Computed values

ωB97M-V/SMD//B3LYP-D4 gives the aqueous Ti(OH)<sub>3</sub>-OTi(OH)<sub>3</sub> + HF<sub>2</sub>⁻ reaction (Ti–O cleavage, TiO<sub>2</sub> cluster model) (1 extra explicit water, etchant concentration 1 mol dm⁻³, route on which the metal binds the new group first) (remark: this method missed its lab check; includes the metal's uptake of water; the metal may hold too few waters; with so few waters the separated reactants lie too high, so the etchant seems too reactive; forms with a further bridge, which can be much lower, were left out) an electronic energy of the exit-channel complex relative to the separated-reactant asymptote of -112.8 kJ mol⁻¹.

ωB97M-V/SMD//B3LYP-D4 predicts that Si-F hydrolysis (aq., HF-assisted, Si(SiH<sub>3</sub>)<sub>3</sub>-F cluster for post-halogen-etch Si) (extra explicit waters: 3, etchant: 1 M, mechanism: associative) (remark: this method missed its lab check) has an electronic energy of the exit-channel complex relative to the separated-reactant asymptote of -11.7 kJ mol⁻¹.

ωB97M-V/SMD//B3LYP-D4 gives the HF/HCl-driven aqueous cleavage of the Si-O bond in the SiO_xN_y model cluster Si(NH<sub>2</sub>)(OH)<sub>2</sub>-OSiH<sub>3</sub> (associative route in 1 M pre-associated etchant with 3 extra explicit solvent waters) (remark: this method missed its lab check) an electronic energy of the exit-channel complex relative to the separated-reactant asymptote of -125.2 kJ mol⁻¹.

ωB97M-V/SMD//B3LYP-D4 predicts that the aqueous cleavage of the Ga-O bond of GaCl2(H2O)-OGa(OH)2(H2O) (a cluster model of Ga2O3) by HF2⁻ (3 further explicit waters, etchant at 1 mol/L, a path on which the metal first binds the new group) (remark: this method missed its lab check; includes the metal's uptake of water; the metal may hold too few waters; forms with a further bridge, which can be much lower, were left out) has an electronic energy of the exit-channel complex relative to the separated-reactant asymptote of -96.5 kJ mol⁻¹.

ωB97M-V/SMD//B3LYP-D4 predicts that Zr–O bond cleavage by F⁻ in the zirconium silicate cluster model Zr(OH)<sub>3</sub>-OSi(OH)<sub>3</sub> in aqueous solution (plus 3 explicit H2O, etchant conc. 1 M, route beginning with attachment of the incoming group to the metal) (remark: this method missed its lab check; includes the metal's uptake of water; the metal may hold too few waters; forms with a further bridge, which can be much lower, were left out) has an electronic energy of the exit-channel complex relative to the separated-reactant asymptote of -133.1 kJ mol⁻¹.

ωB97M-V/SMD//B3LYP-D4 predicts that the aqueous cleavage of the Ge-Ge bond of GeH2(OH)-GeH3 (a cluster model of germanium) by OH⁻ with N(CH3)4⁺ (3 further explicit waters, etchant at 1 mol/L, its parts already together, associative path) (remark: this method missed its lab check) has an electronic energy of the exit-channel complex relative to the separated-reactant asymptote of -49.5 kJ mol⁻¹.

ωB97M-V/SMD//B3LYP-D4 predicts that the wet-etch step in which HF in water breaks the Si-O bond of the SiO<sub>2</sub> cluster model Si(OH)<sub>2</sub>F-OSiH<sub>3</sub> (1 extra explicit H2O, etchant concentration 1 mol/L, stepwise via adduct) (remark: this method missed its lab check) has an electronic energy of the exit-channel complex relative to the separated-reactant asymptote of -38.9 kJ mol⁻¹.

ωB97M-V/SMD//B3LYP-D4 predicts that the wet-etch step in which HF in water breaks the Si-Ge bond of the SiGe cluster model Si(GeH<sub>3</sub>)(OH)F-GeH<sub>3</sub> (extra explicit waters: 3, etchant: 1 M, mechanism: associative) (remark: this method missed its lab check) has an electronic energy of the exit-channel complex relative to the separated-reactant asymptote of -139.5 kJ mol⁻¹.